Calculated properties

crystal & space group & method & remark & result \\
\hline
La2CuS4 & P21/m, #11 & r2SCAN meta-GGA & - & C44 36.6 GPa; C55 43.7 GPa; C66 37.2 GPa; C15 -12.0 GPa; C25 2.0 GPa; C35 0.5 GPa \\
LaCoGeSi2 & I4mm, #107 & r2SCAN meta-GGA & - & C11 208 GPa; C12 63.6 GPa; C13 67.7 GPa; C33 212 GPa; C44 65.2 GPa; C66 74.2 GPa \\
BaTa2F12 & P1, #1 & r2SCAN meta-GGA & - & C45 -2.5 GPa; C46 0.3 GPa; C56 -0.3 GPa \\
Ni6ZnSn & P-6m2, #187 & r2SCAN meta-GGA & - & C11 287 GPa; C12 144 GPa; C13 113 GPa; C33 339 GPa; C44 65.1 GPa \\
La4PtIn12 & Im-3m, #229 & r2SCAN meta-GGA & - & C11 115 GPa; C12 37.7 GPa; C44 42.5 GPa \\
ZnFeGeO4 & P4122, #91 & r²SCAN+U & - & C11 306 GPa; C12 111 GPa; C13 144 GPa; C33 226 GPa; C44 94.1 GPa; C66 53.4 GPa \\
Ti5In3 & Cmmm & r2SCAN meta-GGA & - & C44 84.3 GPa; C55 83.4 GPa; C66 62.3 GPa \\
MgPtGa5 & P4/mmm, #123 & r2SCAN meta-GGA & - & C11 128 GPa; C12 47.6 GPa; C13 78.0 GPa; C33 89.6 GPa; C44 11.8 GPa; C66 8.1 GPa \\
χ-Fe5C2 & - & r2SCAN meta-GGA & elastically unstable & C44 133 GPa; C55 116 GPa; C66 -6.6 GPa; C15 12.2 GPa; C25 13.0 GPa; C35 4.2 GPa \\
Zr2Ti3Bi2 & C2/m, #12 & r2SCAN meta-GGA & - & C44 61.6 GPa; C55 48.4 GPa; C66 77.8 GPa; C15 14.0 GPa; C25 12.0 GPa; C35 0.3 GPa \\
Pd5As & C2/m, #12 & r2SCAN meta-GGA & - & C46 12.1 GPa \\
Gd2W3O12 & Pbcn, #60 & r2SCAN meta-GGA & - & C11 39.8 GPa; C12 12.4 GPa; C13 14.4 GPa; C22 69.9 GPa; C23 47.9 GPa; C33 75.7 GPa \\
BaAuScSe3 & P21/m & r²SCAN+rVV10 & - & C11 61.7 GPa; C12 32.0 GPa; C13 44.7 GPa; C22 105 GPa; C23 39.0 GPa; C33 85.4 GPa \\
KCr(C2O4)2·2H2O & C2/m, #12 & r²SCAN+U & - & C46 1.6 GPa \\
Cu3TeS & P21/m, #11 & r²SCAN+rVV10 & - & C46 1.0 GPa \\
C11H12AgBrN2 & P-1 & r²SCAN+rVV10 & - & C11 21.7 GPa; C12 7.6 GPa; C13 7.3 GPa; C22 30.3 GPa; C23 11.0 GPa; C33 27.7 GPa \\
Y6Pt2Al & Immm, #71 & r2SCAN meta-GGA & - & C44 27.9 GPa; C55 26.3 GPa; C66 29.9 GPa \\
Gd3GaO & Pm-3m, #221 & r2SCAN meta-GGA & - & C11 165 GPa; C12 46.0 GPa; C44 42.4 GPa \\
ScZrNi4Ga2 & P-6m2, #187 & r2SCAN meta-GGA & - & C11 244 GPa; C12 124 GPa; C13 97.1 GPa; C33 213 GPa; C44 51.7 GPa \\
CaIn2Bi & P4/mmm, #123 & r²SCAN+rVV10 & - & C11 62.3 GPa; C12 37.4 GPa; C13 31.4 GPa; C33 53.6 GPa; C44 15.9 GPa; C66 18.7 GPa \\
alpha-LiUO2(AsO4) & P-1, #2 & r2SCAN meta-GGA & - & C45 6.1 GPa; C46 -2.2 GPa; C56 -3.6 GPa \\
C5H4Br2CuN & P21/c & r²SCAN+rVV10 & - & C11 33.6 GPa; C12 12.0 GPa; C13 7.9 GPa; C22 26.7 GPa; C23 9.4 GPa; C33 25.6 GPa \\
Zn3In2O6 & P21/m, #11 & r2SCAN meta-GGA & - & C44 47.9 GPa; C55 47.8 GPa; C66 43.8 GPa; C15 5.8 GPa; C25 -5.2 GPa; C35 -0.6 GPa \\
Sr2Pd6ZnB & R-3m & r2SCAN meta-GGA & - & C11 154 GPa; C12 66.5 GPa; C13 77.8 GPa; C33 131 GPa; C44 40.2 GPa; C14 -13.3 GPa \\
Ti9Se2 & Pbam, #55 & r2SCAN meta-GGA & - & C11 163 GPa; C12 66.2 GPa; C13 95.7 GPa; C22 201 GPa; C23 96.8 GPa; C33 178 GPa \\
Sc2PdSi3 & Fmmm, #69 & r2SCAN meta-GGA & - & C44 72.9 GPa; C55 51.3 GPa; C66 47.7 GPa \\
Y2SnBi & Cmcm, #63 & r²SCAN+rVV10 & - & C11 110 GPa; C12 26.3 GPa; C13 66.6 GPa; C22 144 GPa; C23 16.3 GPa; C33 107 GPa \\
Sc5AsSe4 & Immm, #71 & r2SCAN meta-GGA & - & C11 148 GPa; C12 30.2 GPa; C13 83.3 GPa; C22 212 GPa; C23 30.0 GPa; C33 146 GPa \\
Cr3V(PO4)6 & P1 & r²SCAN+U & - & C11 138 GPa; C12 14.0 GPa; C13 41.2 GPa; C22 130 GPa; C23 45.1 GPa; C33 97.8 GPa \\
SrTe2 & I4/mcm, #140 & r²SCAN+rVV10 & - & C11 63.5 GPa; C12 39.8 GPa; C13 18.8 GPa; C33 56.5 GPa; C44 22.3 GPa; C66 43.3 GPa \\
KHC3O2 & P21/c & r2SCAN meta-GGA & - & C46 1.0 GPa \\
C16H12N2S2 & P21/m, #11 & r²SCAN+rVV10 & - & C44 6.9 GPa; C55 18.2 GPa; C66 6.7 GPa; C15 -11.5 GPa; C25 -0.9 GPa; C35 -7.1 GPa \\